Compound; Case; Theory; Remark; Result
amorphous InGaZnO4 with a low mass density of 5.53 g cm⁻³; O atom (neighbours In at 2.15 Å (which has 5 O), In at 2.21 Å (5 O), In at 2.28 Å (5 O), In at 2.28 Å (5 O)), quenched structure 8, no defects, broadening of 1 eV, energy axis shifted so the ZnO peak matches experiment; r2SCAN with a full core hole; "such values missed their lab check; a learned potential made the glass"; "onset energy of the oxygen K-edge NEXAFS spectrum at the 0.25 Mb level 531.32 eV; O K-edge XAS centroid (528–548 eV) 538.27 eV; energy of the 1st of 3 peaks in the oxygen K-edge X-ray absorption spectrum 533.0 eV; photon energy of O K-edge absorption peak 2 of 3 536.6 eV; photon energy at the 3rd of 3 O K-edge absorption maxima 543.0 eV"
amorphous gallium-zinc oxide (1:5 Ga:Zn); "O atom (of a hydroxyl; neighbours Zn at 1.94 Å (which has 4 O), Zn at 2.08 Å (4 O), Zn at 2.12 Å (4 O); H at 0.967 Å; 0.97 Å from the defect) at interstitial H (charge +1; as a hydroxyl; nearest metals Zn at 2.4 Å, Zn at 2.6 Å, Zn at 2.6 Å, Zn at 2.6 Å and Zn at 2.7 Å), smeared by 1 eV, energy axis anchored to the peak position measured for ZnO"; LAK with a full core hole on r2SCAN geometries; "such values missed their lab check; a learned potential made the glass"; "onset energy of the oxygen K-edge NEXAFS spectrum at the 0.25 Mb level 533.52 eV; O K-edge XAS centroid (528–548 eV) 539.43 eV; energy of the 1st of 3 peaks in the oxygen K-edge X-ray absorption spectrum 535.2 eV; photon energy of O K-edge absorption peak 2 of 3 537.9 eV; photon energy at the 3rd of 3 O K-edge absorption maxima 545.0 eV"
amorphous indium-zinc oxide (2:1 In:Zn); "O atom (of a hydroxyl; neighbours In at 2.11 Å (which has 5 O), In at 2.28 Å (6 O); H at 0.994 Å; 0.99 Å from the defect) at interstitial H (charge +1; as a hydroxyl; nearest metals Zn at 2.5 Å, In at 2.6 Å, In at 2.6 Å, Zn at 2.7 Å and In at 2.8 Å), smeared by 1 eV, energy axis anchored to the peak position measured for ZnO"; LAK with a full core hole on r2SCAN geometries; "such values missed their lab check; a learned potential made the glass"; "onset energy of the oxygen K-edge NEXAFS spectrum at the 0.25 Mb level 532.64 eV; O K-edge XAS centroid (528–548 eV) 539.22 eV; energy of the 1st of 2 peaks in the oxygen K-edge X-ray absorption spectrum 535.0 eV; photon energy of O K-edge absorption peak 2 of 2 539.1 eV"
amorphous indium-zinc oxide (1:2 In:Zn); O atom (neighbours Zn at 2.00 Å (which has 4 O), In at 2.09 Å (5 O), In at 2.21 Å (6 O), Zn at 2.33 Å (5 O)), quenched structure 1, no defects, broadening of 1 eV, energy axis shifted so the ZnO peak matches experiment; LAK with a full core hole on r2SCAN geometries; "such values missed their lab check; a learned potential made the glass"; "onset energy of the oxygen K-edge NEXAFS spectrum at the 0.25 Mb level 531.30 eV; O K-edge XAS centroid (528–548 eV) 538.31 eV; energy of the 1st of 4 peaks in the oxygen K-edge X-ray absorption spectrum 533.3 eV; photon energy of O K-edge absorption peak 2 of 4 537.5 eV; photon energy at the 3rd of 4 O K-edge absorption maxima 539.9 eV; position of the 4th of 4 absorption peaks at the O K edge 545.9 eV"